First-principles data

Formula	Space group	Case	Theory	Remark	Result
ScZn3P3	P63/mmc	holes in the valence band	r²SCAN+SOC	The undoped crystal's own electrons and holes change the coefficient by 10 μV/K or more up to 10¹⁹ per cm³ at 600 K and up to 10²⁰ at 900 K, and the second set's often at heavier doping and lower temperature too. Those values hang on the gap, and on giving electrons and holes the same relaxation time. r2SCAN usually makes a gap too narrow. HSE06 gives these bands a gap of 0.74 eV	Seebeck coefficient at 600 K and a carrier concentration of 1e+18 cm⁻³ 62 uV/K; Seebeck coefficient at 600 K and a carrier concentration of 1e+19 cm⁻³ 212 uV/K; Seebeck coefficient at 600 K and a carrier concentration of 1e+20 cm⁻³ 145 uV/K; Seebeck coefficient at 600 K and a carrier concentration of 1e+21 cm⁻³ 65 uV/K
Fe3C-type Pd3Si	-	-	r²SCAN+SOC	The undoped crystal's own electrons and holes change the coefficient by 10 μV/K or more up to 10²¹ per cm³ at 300 K, up to 10²¹ at 600 K and up to 10²¹ at 900 K, and the second set's often at heavier doping and lower temperature too. Those values, of which some even have their sign reversed, hang on the overlap, and on giving electrons and holes the same relaxation time	conductivity-to-relaxation-time ratio (undoped, c direction, 300 K) 130 ×10¹⁸ per Ω m s; conductivity-to-relaxation-time ratio (undoped, c direction, 600 K) 130 ×10¹⁸ per Ω m s; conductivity-to-relaxation-time ratio (undoped, c direction, 900 K) 140 ×10¹⁸ per Ω m s
ThIrGa	P-62m	-	DFT-r2SCAN	-	one-dimensional rms displacement of Th atoms at 298 K 0.073 Å; one-dimensional rms displacement of Ir atoms at 298 K 0.081 Å; one-dimensional rms displacement of Ga atoms at 298 K 0.082 Å
Ga7BN8	Cm	-	DFT-r2SCAN	signs depend on the cell's orientation	piezoelectric charge coefficient d31 -0.1 pC/N; piezoelectric charge coefficient d32 1.5 pC/N; piezoelectric charge coefficient d33 -1.4 pC/N; piezoelectric charge coefficient d35 1.0 pC/N